First-principles data

| Crystal | Case | Functional | Remark | Result |
|---|---|---|---|---|
| OH-terminated α-cristobalite SiO₂(101) with 4.9 OH nm⁻² as single silanols | reaction Si-O-H* + SiH(NMe2)3 → Si-O-SiH(NMe2)2* + HNMe2 (next cycle's ligand exchange; following O-H* + SiCl4 → O-SiCl3* + HCl and then O-SiCl3* + H2O → O-SiCl2(OH)* + HCl and then O-SiCl2(OH)* + H2O → O-SiCl(OH)2* + HCl and then O-SiCl(OH)2* + H2O → O-Si(OH)3* + HCl; the grafted Si is bonded to one O of the surface), computational cell spanning 1.63 nm^2 | HSE06-D3(BJ)//r2SCAN+rVV10 | not checked against measurements | energy of adsorption of the unreacted species (exothermic taken as negative) -1.16 eV; reaction energy with reactants and products at infinite separation -1.02 eV; E(separated products) − E(separated reactants) at the best site found -1.17 eV; E(adsorbed products before desorption) − E(separated reactants) -1.30 eV; volatile by-product desorption energy 0.28 eV |
| hydrogen-passivated Si(100)-2×1 surface with one hydrogen atom on each dimer atom | etch step (*Si)2(*SiH)Si• + CH3F(g) → (*Si)2(*SiH)SiF + CH3(g) (the dangling bond taking F from CH3F), lateral cell size: 1.18 nm² | r2SCAN+rVV10 | - | change in zero-point energy from the adsorbed reactant to the transition state -0.08 eV; zero-point energy difference, transition state minus isolated reactants -0.05 eV; vibrational zero-point correction to ΔE_ads of the unreacted molecule 0.02 eV; change in zero-point energy from isolated reactants to isolated products -0.18 eV |